a-HfO2, initially bare, with O swapped for 2 Cl at 0.8 nm⁻², recoil ejection of HfCl from the surface, kick along the outward normal to the group HfCl as a whole with ligands that it shared with its neighbours, which has 5 Hf-O and 1 Cl-Hf bonds to the surface and whose Hf lies 1.50 Å below the highest atom, 1.19 nm² cell at 0 K
functional: r2SCAN
remark: a learned potential made the glass
average Hf-O bond length to the surface before the kick: 2.10 Å
r(Cl–Hf) of the bond to the substrate prior to the kick: 2.64 Å
Hf-Cl bond length within the group before the kick: 2.56 Å
net charge of the group from Bader analysis before the impulse: 1.87 e
QTAIM charge of the kicked Hf atom prior to the kick: 2.55 e
average Bader charge on the bonded Hf neighbours prior to recoil: 2.63 e